First-principles data

According to DD-RSH-CAM, As_i in orthorhombic As2O5 (remark: further charges may be stable) has a charge-state transition level (+2/+3) referenced to the VBM of 3.62 eV, a charge-state transition level (+2/+3) under the CBM of 2.29 eV, a charge-state transition level (+1/+2) referenced to the VBM of 4.74 eV, a charge-state transition level (+1/+2) under the CBM of 1.17 eV, a charge-state transition level (0/+1) referenced to the VBM of 5.84 eV and a charge-state transition level (0/+1) under the CBM of 0.07 eV.

According to HSE06 hybrid DFT, V_N in 4H-AlN in P6_3mc, hexagonal (crystallographic site 2a located at 0, 0, 0.31) has a charge-state transition level (+2/+3) referenced to the VBM of 0.73 eV, a charge-state transition level (+2/+3) under the CBM of 4.58 eV, a charge-state transition level (+1/+2) referenced to the VBM of 0.94 eV, a charge-state transition level (+1/+2) under the CBM of 4.36 eV, a charge-state transition level (0/+1) referenced to the VBM of 4.12 eV and a charge-state transition level (0/+1) under the CBM of 1.18 eV.

At the r2SCAN meta-GGA level, H_i in zinc-blende GaSb in F-43m, cubic (remark: the host may rearrange around H_i(-1)) shows a charge-state transition level (−1/+1) referenced to the VBM of 0.30 eV.

At the HSE06 hybrid DFT level, V_O in Ti3WP6O24 in R3, rhombohedral (9b site (0.02, 0.82, 0.05)) (remark: further charges may be stable) shows a charge-state transition level (+1/+2) referenced to the VBM of 2.86 eV, a charge-state transition level (+1/+2) under the CBM of 1.07 eV, a charge-state transition level (0/+1) referenced to the VBM of 3.06 eV and a charge-state transition level (0/+1) under the CBM of 0.87 eV.

According to DD-RSH-CAM, V_O in MgSeO4 in Pnma, orthorhombic (on the 4c site with fractional coordinates (0.12, 0.25, 0.79)) (remark: further charges may be stable) has a charge-state transition level (0/+1) referenced to the VBM of 3.10 eV and a charge-state transition level (0/+1) under the CBM of 5.35 eV.

According to HSE06 hybrid DFT, V_C in C18H18Br2N2 in P2_1/c, monoclinic has a charge-state transition level (−1/0) referenced to the VBM of 3.20 eV, a charge-state transition level (−1/0) under the CBM of 0.95 eV, a charge-state transition level (−2/−1) referenced to the VBM of 3.87 eV and a charge-state transition level (−2/−1) under the CBM of 0.29 eV.

According to DD-RSH-CAM, V_As in In4As3P in P-43m, cubic has a charge-state transition level (+1/+3) referenced to the VBM of 0.10 eV, a charge-state transition level (+1/+3) under the CBM of 0.62 eV, a charge-state transition level (0/+1) referenced to the VBM of 0.71 eV and a charge-state transition level (0/+1) under the CBM of 0.00 eV.

According to DD-RSH-CAM, H_i in orthorhombic BeSiN2 has a charge-state transition level (−1/+1) referenced to the VBM of 4.59 eV and a charge-state transition level (−1/+1) under the CBM of 2.92 eV.

According to r2SCAN with HSE06 band edges, Sb_Ge in In6PtGe2O9 in Fm-3m, cubic has a charge-state transition level (−1/+1) referenced to the VBM of 1.74 eV and a charge-state transition level (−1/+1) under the CBM of 0.80 eV.

According to HSE06 hybrid DFT, V_Si–O_i in zinc-blende SiGe in F-43m, cubic (alloy in an ordered configuration) (remark: v_Si–O_i(-1) can rearrange into a lower defect; v_Si–O_i(-2) can rearrange into a lower defect) has a charge-state transition level (−2/−1) referenced to the VBM of 0.86 eV and a charge-state transition level (−2/−1) under the CBM of 0.24 eV.

At the r2SCAN meta-GGA level, Sc vacancy in cubic Sc2O3 in Ia-3 (remark: the host may rearrange around v_Sc(+1)) shows a charge-state transition level (0/+1) referenced to the VBM of 0.24 eV.

At the DD-RSH-CAM level, C_P in Ga4HgP4Se in R3m, rhombohedral (crystallographic site 3a located at 0, 0, 0.84) shows a charge-state transition level (−1/0) referenced to the VBM of 0.05 eV and a charge-state transition level (−1/0) under the CBM of 1.70 eV.

At the PBE0 level, F_O–N_O in ZnGaInO4 in P2/m, monoclinic (alloy in an ordered configuration) (remark: F_O–N_O(+4) may not be converged) shows a charge-state transition level (+3/+4) referenced to the VBM of 0.58 eV.

At the HSE06 hybrid DFT level, C_O in two-layer pseudowollastonite (CaSiO3) in C2/c, monoclinic (at (0.11, 0.31, 0.75), Wyckoff 8f) (remark: further charges may be stable) shows a charge-state transition level (−1/0) referenced to the VBM of 4.12 eV, a charge-state transition level (−1/0) under the CBM of 2.42 eV, a charge-state transition level (−2/−1) referenced to the VBM of 4.59 eV and a charge-state transition level (−2/−1) under the CBM of 1.95 eV.

According to HSE06 hybrid DFT, Cr_Ga in feldspar-type Ga2SrSi2O8 (at (0.13, 0.07, 0.88), Wyckoff 8f) has a charge-state transition level (+1/+2) referenced to the VBM of 0.56 eV, a charge-state transition level (+1/+2) under the CBM of 5.30 eV, a charge-state transition level (0/+1) referenced to the VBM of 2.88 eV, a charge-state transition level (0/+1) under the CBM of 2.98 eV, a charge-state transition level (−1/0) referenced to the VBM of 4.56 eV and a charge-state transition level (−1/0) under the CBM of 1.30 eV.

According to r2SCAN with HSE06 band edges, Li_i in orthorhombic Ca2Ge has a charge-state transition level (0/+1) referenced to the VBM of 0.73 eV and a charge-state transition level (0/+1) under the CBM of 0.01 eV.